{"formula": "β-Si3N4(0001) bearing 6.0 NH2 groups and 6.0 NH groups per nm²", "case": "reaction N-Zr(NMe2)3* + NH3 → N-Zr(NH2)(NMe2)2* + HNMe2 (co-reactant's ligand exchange; following N-H* + Zr(NMe2)4 → N-Zr(NMe2)3* + HNMe2; the grafted Zr is bonded to one NH and one NH2 of the surface), A = 1.50 nm² per surface cell", "xc": "transition-state theory on ωB97M-V//r²SCAN+rVV10 with a CCSD(T) cluster correction", "remark": "r2SCAN+rVV10 missed its lab check on barriers", "log10 of the surface reaction rate constant in s⁻¹, starting from the adsorbed state, at 300 °C": 3.3, "log10 of the surface reaction rate constant in s⁻¹, starting from the adsorbed state, at 400 °C": 4.5}
{"formula": "an O vacancy near the interface of amorphous Al2O3 on monolayer MoS2", "case": "2.1 Å into the amorphous Al2O3 from interface 1, at a site bonded to 3 Al", "xc": "r²SCAN+rVV10", "remark": "one site in one model; a nearby site is lower; a lower state of another sort isn't counted; includes a wider rearrangement of the stack; not converged with the cell's size; an unsure charge correction; a lower structure may be missing; the same calculation in HSE06 missed its lab check", "effective Hubbard correlation energy U of the defect at charge +1 [eV]": -0.33}
{"formula": "near-interfacial O vacancy in the Al2O3/GaAs(001) heterostructure (Ga-terminated substrate)", "case": "5.9 Å into the amorphous Al2O3 from interface 2, the lower cation-terminated (001) face of GaAs against Al2O3, at a site bonded to 3 Al", "xc": "r²SCAN", "remark": "one site in one model; includes a wider rearrangement of the stack; a lower structure may be missing; the same calculation in HSE06 missed its lab check", "effective Hubbard correlation energy U of the defect at charge +1 [eV]": -1.28}
{"formula": "(CH3)3CNH2(a) → CH3C(CH2)(CH3)NH2(a) + H(a) on the Mo(110) surface with a preadsorbed chlorine density of 8.0 atoms/nm²", "case": "in-plane cell area 1.12 nm²", "xc": "rev-vdW-DF2", "remark": "this method missed its lab check on clean surfaces' barriers; the layer rearranges into a higher form than its reference, and a lower one may exist; the barrier may be too high, as the path starts above the reactants' lowest state", "barrier height from the adsorbed reactant to the transition state [eV]": 1.34}
{"formula": "amorphous InGaZnO_x (In/Ga/Zn molar ratio 2/3/1)", "case": "O atom (bonded to 1 In and 2 Ga; to 2 In and 2 Ga without the defect; 3.85 Å from the defect) at an O vacancy (charge +2; the missing O was bonded to 2 In and 1 Ga; nearest metals In at 2.1 Å, In at 2.4 Å, Ga at 2.8 Å, Ga at 3.1 Å and Zn at 3.3 Å)", "xc": "r²SCAN", "remark": "such values missed their lab check; a learned potential made the glass; includes a lasting rearrangement of the glass", "electric quadrupole coupling constant C_Q of the O-17 nucleus [MHz]": 4.94, "asymmetry parameter η of the electric field gradient tensor": 0.66}
{"formula": "2H-WSe2", "sg": "P63/mmc", "case": "O on Se's site next to a vacancy of W, 2H polytype, at the measured lattice, charge -2, C1 but nearly Cs symmetry, local vibrational mode: the 2nd highest of 3, an asymmetric W-O-W stretch", "xc": "r²SCAN", "remark": "the ground state's spin is unsure", "kinetic energy distribution (KED) fraction for the O atom in the defect": 0.95, "tilt of the defect O atom's oscillation direction away from the c-axis [deg]": 87}
{"formula": "HfI3* → HfI2* + I* on Hf/N-terminated HfN(100)", "xc": "harmonic transition-state theory on r²SCAN+rVV10//rev-vdW-DF2", "remark": "the same calculation in rev-vdW-DF2 missed its lab check on barriers", "lg(k_fwd/s⁻¹) at 200 °C": 9.6, "lg(k_fwd/s⁻¹) at 300 °C": 10.1, "lg(k_fwd/s⁻¹) at 400 °C": 10.5, "log10 of the reverse rate coefficient in s⁻¹ per surface site at 300 °C, for unit coverages of the reacting species": 9.1}
{"formula": "perovskite-phase SrZrO3 with 1 indium and 1 tantalum co-substituted for zirconium in every 8 formula units", "case": "stress-free P-1 structure, most stable ordering found, pseudocubic frame with a ≤ b ≤ c", "xc": "LDA", "remark": "the same calculation in r2SCAN+rVV10 missed its lab check", "soft phonon frequency for polarization along a [1/cm]": 127, "b-axis soft-mode frequency [1/cm]": 154, "wavenumber of the soft transverse optical phonon polarised along c [1/cm]": 156, "soft-mode fraction of the ionic dielectric constant along a": 0.11, "fraction of the b-axis ionic permittivity due to the soft mode": 0.15, "soft-mode fraction of the ionic dielectric constant along c": 0.15}
{"formula": "α-Al2O3", "sg": "R-3c", "case": "C on O's site, net spin 1 μB at charge -1 and 0 μB at charge -2, in a metastable form at charge -1", "xc": "HISS", "remark": "such values missed their lab check", "Eem for electron capture at q = -1 (vertical, if radiative) [eV]": 3.02, "E_opt (vertical), electron photoionization to the conduction band from charge -2 [eV]": 6.01, "vertical emission energy for radiative capture of a hole by the defect in charge state -2 [eV]": 3.44, "vertical optical ionization energy, hole to the valence band, initial charge state -1 [eV]": 6.42}
{"formula": "amorphous SiO2 bearing 2.1 trimethylsiloxy groups and 2.1 OH groups per nm²", "case": "etch step (*O)3Si(OH) + HF(g) + HF(g) → (*O)2SiF(OH) + *OH + HF(g) (HF breaking the Si-O back bond, with a second HF as the proton's relay), initial coordination shell of the reacting Si: 4 O at 1.60, 1.61, 1.62 and 1.65 Å, scissile bond 1.60 Å, supercell area 1.45 nm²", "xc": "RPBE//r²SCAN+rVV10", "remark": "r2SCAN+rVV10 missed its lab check on barriers; a better way to the gas may need less; a higher saddle may lie on the way; one patch of a glass that a learned potential made; one site of one small amorphous model", "overall activation energy (maximum energy rise from any state to any later state, desorption included) [eV]": 1.52}
{"formula": "layered hexagonal (held flat) Al0.75Sc0.25N with Mg on 4.17% of the cation sites and Zr on 4.17% of the cation sites", "case": "stress-free, one quasi-random Al32Sc12Zr2Mg2N48 cell", "xc": "r²SCAN+rVV10", "ECN of Mg": 4.7, "average bond distance of Mg to its bonded neighbors [angstrom]": 2.112, "ECN of N": 4.5, "average bond distance of N to its bonded neighbors [angstrom]": 2.010}
{"formula": "amorphous InGaZnO_x (In/Ga/Zn molar ratio 1/4/1)", "case": "Ga atom (bonded to 5 O; 3.53 Å from the defect) at an O vacancy (charge 0; the missing O was bonded to 1 In, 1 Ga and 1 Zn; nearest metals Ga at 1.5 Å, In at 1.8 Å, Zn at 2.5 Å, Ga at 3.3 Å and Ga at 3.5 Å)", "xc": "HSE06 on r²SCAN geometries", "remark": "such values missed their lab check; a learned potential made the glass", "⁷¹Ga NMR quadrupolar coupling parameter C_Q [MHz]": -15.6}
{"formula": "reaction AlH3(N(CH3)3)* → AlH2(N(CH3)3)* + H* on Al-terminated γ-TiAl(110) precovered with 6.6 I per nm²", "case": "in-plane cell area 1.37 nm²", "xc": "RPBE//rev-vdW-DF2", "remark": "the surface itself rearranges; the layer rearranges into a higher form than its reference, and a lower one may exist; may include a further rebuilding of the surface; any barrier to entering the layer is left out; no saddle was found on the path; the top lies below the separated reactants or products", "maximum energy along the proposed reaction path, relative to the gas-phase reactant [eV]": 0.46}
{"formula": "monoclinic gallium(III) oxide", "case": "Be_Ga–S_O complex, charge +1, on the Ga site with 4 O at 1.84 to 1.87 Å and the O site with 3 Ga at 1.84 to 1.94 Å, atom: S with 1 O at 1.71 Å, 1 Be at 2.14 Å and 2 Ga at 2.34 to 2.61 Å, part of the defect", "xc": "r²SCAN", "ground-state q_Bader(S) [e]": -0.14}
{"formula": "reaction of adsorbed MoBr4 with adsorbed H to give adsorbed MoBr3 and HBr on the Si-terminated hexagonal MoSi2(10-11) surface", "xc": "RPBE//rev-vdW-DF2", "remark": "the surface itself rearranges; only an estimate, as no saddle converged; further bonds break past the saddle", "energy barrier measured from the isolated adsorbed reactants [eV]": 1.49}
{"formula": "LaAlO3 with the perovskite structure", "case": "(111) film, -2% epitaxial strain, C2/m structure, pseudocubic cell with a ≤ b ≤ c", "xc": "LDA", "remark": "the same calculation in r2SCAN+rVV10 missed its lab check; r2SCAN+rVV10 missed a lab check of how strain shifts anatase's soft mode", "soft-mode fraction of the ionic dielectric constant along c": 0.19}